First-principles data

## gas-phase dissociation Al(CH2Ph)Cl2 → AlCl2 + CH2Ph
CCSD(T)//ωB97X-D3(BJ) results
remark: not checked against measurements
bond dissociation energy at 0 K: 3.07 eV

## gas-phase dissociation MgCp(SiH3) → Mg(SiH3) + Cp
PBE0-D3(BJ)//ωB97X-D3(BJ) results
remark: not checked against measurements
bond dissociation energy at 0 K: 3.51 eV

## gas-phase dissociation VCl3(OSiMe3) → VCl3 + OSiMe3
PBE0-D3(BJ)//ωB97X-D3(BJ) results
remark: not checked against measurements
bond dissociation energy at 0 K: 3.92 eV

## the gas-phase dissociation V(NtBu)Cl3 → VCl3 + NtBu
r2SCAN-D4//ωB97X-D3(BJ) results
remark: not checked against measurements; the double hybrid and the other functionals disagree
bond dissociation energy at 0 K: 4.21 eV

## gas-phase dissociation SbH(NEtMe)2 → Sb(NEtMe)2 + H
PBE0-D3(BJ)//ωB97X-D3(BJ) results
remark: not checked against measurements
bond dissociation energy at 0 K: 2.59 eV